Calculated properties

IGZO (P2/m), defect pair of interstitial oxygen and gallium on the zinc site, cation-ordered cell, M = 1 μB at charge 0, M = 0 μB at charge -1 by HSE06 (remark: one charge is never the lowest (negative U); such values missed their lab check) → Franck–Condon energy EFC in final charge state 0, from the ground-state geometry of initial charge state -1 1.23 eV, Huang-Rhys parameter for charge state 0, from the relaxed geometry of charge state -1 43, effective vibrational energy ħΩ of the charge 0 state along the 0/-1 configuration coordinate 25 meV, Franck–Condon energy EFC in final charge state -1, from the ground-state geometry of initial charge state 0 1.77 eV, Huang-Rhys parameter for charge state -1, from the relaxed geometry of charge state 0 60, effective vibrational energy ħΩ of the charge -1 state along the 0/-1 configuration coordinate 27 meV
4H-silicon carbide, defect pair of a fluorine interstitial defect and interstitial carbon, global-minimum configuration found for each charge state by DD-r2SCAN (remark: not checked against measurements) → relaxation volume in charge state -3 with the Fermi level at the valence band maximum 20.5 Å3, relaxation volume (charge state -3, electron reservoir at the CBM) 19.1 Å3, strain derivative of the defect formation energy, dE_f/dε, for biaxial tension in the (001) plane, q = -3, EF at the VBM -496 meV/%, dE_f/dε for uniaxial stress ∥ [100] (ε > 0 in tension, q = -3, EF = E_VBM, min. over orientations) -283 meV/%, formation energy change per unit tensile strain under [100] uniaxial stress, highest value over orientations, q = -3, EF at the valence band maximum -28 meV/%
H3O⁺-assisted Si–O cleavage by aqueous H3PO4 in Si(OH)3-OGe(OH)3 (a cluster model of oxidized SiGe), with 3 extra waters treated explicitly, 1 mol L⁻¹ preassembled etchant, via an associative path other than the lowest path identified by ωB97M-V/C-PCM//B3LYP-D4 (remark: this method missed its lab check) → activation free energy at 25 °C (largest rise from the reactants or any earlier minimum) 69.5 kJ/mol
MoF6 on the Si-terminated (110) surface of Mo3Si precovered with 14.8 H/nm², 1.35 nm² of surface per periodic cell by rev-vdW-DF2 → minimum bond length from adsorbed-species fluorine to surface molybdenum 2.21 Å, minimum bond length from adsorbed-species fluorine to surface silicon 1.75 Å, d_max(Mo-F) within the adsorbate 2.19 Å
SiI3CH3* dissociating to CH3* + SiI3* on Si/Ti-terminated C54 TiSi2(131) in the a < b < c axis convention by optB88-vdW//rev-vdW-DF2 (remark: the same calculation in rev-vdW-DF2 missed its lab check; an adsorbate has partly split; it probably has a faster way to split; only an estimate, as no saddle converged) → Ea from the adsorbed reactant 0.66 eV
sapphire (aluminum oxide), niobium atom occupying an aluminum lattice site, total magnetic moment 2 μB for q = 0 and 3 μB for q = -1 by r²SCAN (remark: such barriers missed their lab check, and real ones can be far lower) → classical electron capture barrier at charge 0 from the configuration coordinate diagram 0.12 eV, Marcus activation energy for electron capture by the defect in charge state 0 0.11 eV
adlayer of acac on Al-terminated NiAl(100), 1.49 nm² cell, acac: acetylacetonate by rev-vdW-DF2 → work function Φ at 0.7 nm⁻² 4.11 eV, adsorbate Bader charge, averaged over the adlayer, at 0.7 adsorbates/nm² -3.78 e, work function Φ at 1.3 nm⁻² 3.71 eV, adsorbate Bader charge, averaged over the adlayer, at 1.3 adsorbates/nm² -2.39 e, work function Φ at 2.0 nm⁻² 3.58 eV, adsorbate Bader charge, averaged over the adlayer, at 2.0 adsorbates/nm² -2.37 e
Ni_4 on unpassivated Si(100) p(2×2) (buckled-dimer reconstruction), lowest-energy isomer identified, without surface reaction by HSE06+D3(BJ)//r2SCAN+rVV10 (remark: the same calculation in r2SCAN+rVV10 missed its lab check; may include a change of the surface itself; an atom lies within the surface; the lowest form lies wholly beneath the top layer; rests on an intact structure that is metastable against reacting with the surface; the flat form may be barely stable, or a saddle; the flat form isn't level) → −E_form per atom of the adsorbed cluster, relative to isolated adatoms (positive = stable) -0.34 eV
SiH3N(CH3)2* → N(CH3)2* + SiH3* step on Si-terminated tetragonal-phase MoSi2(112) at an Br pre-coverage of 6.5 nm⁻², 1.24 nm² of surface per periodic cell by harmonic transition-state theory on RPBE//rev-vdW-DF2 (remark: the layer has a lower arrangement that the search missed; the barrier may be too high, as the path starts above the reactants' lowest state; the surface itself rearranges; may be too fast, as any rise to the separated fragments isn't counted) → decadic logarithm of the reactive sticking coefficient at 300 °C in the absence of blocking by the layer -38.6
Al3Ru2 (I4/mmm), vacancy-mediated migration of tungsten, on the Ru sublattice, in a pair with one Ru vacancy by PBEsol on r2SCAN geometries (remark: not checked against measurements) → solute–vacancy binding energy (positive = attractive) 0.24 eV
amorphous GaZnO_x (Ga/Zn = 2/1), O atom (neighbours Ga at 1.87 Å (which has 4 O), Ga at 1.88 Å (5 O), Zn at 1.96 Å (3 O)), pristine, quenched model 4, 1 eV broadening, energies calibrated against the measured ZnO peak by r2SCAN with a full core hole (remark: not checked against measurements; a learned potential made the glass) → O K-edge absorption cross section at the 1st of 2 peaks 1.25 Mb, oxygen K-edge photoabsorption cross section at peak 2 of 2 1.00 Mb
the aqueous cleavage of the Si-N bond of Si(OPO(OH)2)(OH)2-NHSiH3 (a cluster model of nitride in phosphoric acid) by two HF, 3 further explicit waters, etchant at 1 mol/L, its parts already together, an alternative to the lowest path found, associative path by ωB97M-V/SMD//B3LYP-D4 (remark: this method missed its lab check; ωB97M-V's Si-N barriers are far below those from measured etch rates) → activation free energy at 25 °C (largest rise from the reactants or any earlier minimum) 30.8 kJ/mol